Simulation summary

Calculations on Y3Mg3Pt2Ag (space group P-62m) with r2SCAN yield an imaginary part of the interband dielectric function at 0.5 eV of 83, an imaginary part of the interband dielectric function at 0.75 eV of 65, an imaginary part of the interband dielectric function at 1 eV of 36, an imaginary part of the interband dielectric function at 1.25 eV of 23, an imaginary part of the interband dielectric function at 1.5 eV of 12 and an imaginary part of the interband dielectric function at 2 eV of 20. With r2SCAN, we obtain for tetragonal CaRhAs (space group I4/mmm) an imaginary part of the interband dielectric function at 3 eV of 8.7 and an imaginary part of the interband dielectric function at 5 eV of 8.7. With r2SCAN, we obtain for monoclinic Sc4Pd2Zn5 (space group P2/m) an imaginary part of the interband dielectric function at 0.5 eV of 123, an imaginary part of the interband dielectric function at 0.75 eV of 59, an imaginary part of the interband dielectric function at 1 eV of 39, an imaginary part of the interband dielectric function at 1.25 eV of 28, an imaginary part of the interband dielectric function at 1.5 eV of 21 and an imaginary part of the interband dielectric function at 2 eV of 12. Calculations on tetragonal ScPt2Cu (space group P4/mmm) with r2SCAN yield an imaginary part of the interband dielectric function at 3 eV of 20 and an imaginary part of the interband dielectric function at 5 eV of 8.7. With r2SCAN, we obtain for Mg3HfIn4 (space group I4/mmm) an imaginary part of the interband dielectric function at 3 eV of 18 and an imaginary part of the interband dielectric function at 5 eV of 3.6. Calculations on orthorhombic Ba3Zn2Sn7 (space group Cmmm) with r2SCAN yield an imaginary part of the interband dielectric function at 0.5 eV of 79, an imaginary part of the interband dielectric function at 0.75 eV of 48, an imaginary part of the interband dielectric function at 1 eV of 44, an imaginary part of the interband dielectric function at 1.25 eV of 34, an imaginary part of the interband dielectric function at 1.5 eV of 24 and an imaginary part of the interband dielectric function at 2 eV of 18. Calculations on rhombohedral Mg6Ga5N (space group R-3c) with r2SCAN yield an imaginary part of the interband dielectric function at 0.5 eV of 71, an imaginary part of the interband dielectric function at 0.75 eV of 31, an imaginary part of the interband dielectric function at 1 eV of 22, an imaginary part of the interband dielectric function at 1.25 eV of 22, an imaginary part of the interband dielectric function at 1.5 eV of 24 and an imaginary part of the interband dielectric function at 2 eV of 29. Calculations on rhombohedral Ca3Cu7Al2 (space group R-3m) with r2SCAN yield an imaginary part of the interband dielectric function at 3 eV of 6.0 and an imaginary part of the interband dielectric function at 5 eV of 5.8. Calculations on monoclinic MgPt3In2 (space group P2/m) with r2SCAN yield an imaginary part of the interband dielectric function at 0.5 eV of 44, an imaginary part of the interband dielectric function at 0.75 eV of 40, an imaginary part of the interband dielectric function at 1 eV of 40, an imaginary part of the interband dielectric function at 1.25 eV of 24, an imaginary part of the interband dielectric function at 1.5 eV of 16 and an imaginary part of the interband dielectric function at 2 eV of 11. Calculations on BaCaNiZn (space group R3m) with r²SCAN+rVV10 yield an imaginary part of the interband dielectric function at 3 eV of 5.7 and an imaginary part of the interband dielectric function at 5 eV of 2.4. With r2SCAN, we obtain for tetragonal MgZrZn (space group I4mm) an imaginary part of the interband dielectric function at 0.5 eV of 48, an imaginary part of the interband dielectric function at 0.75 eV of 40, an imaginary part of the interband dielectric function at 1 eV of 35, an imaginary part of the interband dielectric function at 1.25 eV of 31, an imaginary part of the interband dielectric function at 1.5 eV of 27 and an imaginary part of the interband dielectric function at 2 eV of 17. With r2SCAN, we obtain for tetragonal Ni4Pt3 (space group I4/mmm) an imaginary part of the interband dielectric function at 3 eV of 12 and an imaginary part of the interband dielectric function at 5 eV of 5.3. With r2SCAN, we obtain for orthorhombic Mg4RhPd2 (space group Cmmm) an imaginary part of the interband dielectric function at 0.5 eV of 48, an imaginary part of the interband dielectric function at 0.75 eV of 60, an imaginary part of the interband dielectric function at 1 eV of 44, an imaginary part of the interband dielectric function at 1.25 eV of 24, an imaginary part of the interband dielectric function at 1.5 eV of 17 and an imaginary part of the interband dielectric function at 2 eV of 12. Calculations on orthorhombic Sr2Ag3Sn (space group Pmc2_1) with r2SCAN yield an imaginary part of the interband dielectric function at 0.5 eV of 32, an imaginary part of the interband dielectric function at 0.75 eV of 37, an imaginary part of the interband dielectric function at 1 eV of 28, an imaginary part of the interband dielectric function at 1.25 eV of 23, an imaginary part of the interband dielectric function at 1.5 eV of 23 and an imaginary part of the interband dielectric function at 2 eV of 18. With r2SCAN, we obtain for orthorhombic Ca5Pd (space group Pmma) an imaginary part of the interband dielectric function at 0.5 eV of 87, an imaginary part of the interband dielectric function at 0.75 eV of 40, an imaginary part of the interband dielectric function at 1 eV of 20, an imaginary part of the interband dielectric function at 1.25 eV of 14, an imaginary part of the interband dielectric function at 1.5 eV of 10 and an imaginary part of the interband dielectric function at 2 eV of 4.7. Calculations on monoclinic Ag2As2Se5 (space group C2/m) with r²SCAN+rVV10 yield an imaginary part of the interband dielectric function at 0.5 eV of 16, an imaginary part of the interband dielectric function at 0.75 eV of 11, an imaginary part of the interband dielectric function at 1 eV of 11, an imaginary part of the interband dielectric function at 1.25 eV of 8.7, an imaginary part of the interband dielectric function at 1.5 eV of 9.5 and an imaginary part of the interband dielectric function at 2 eV of 7.0.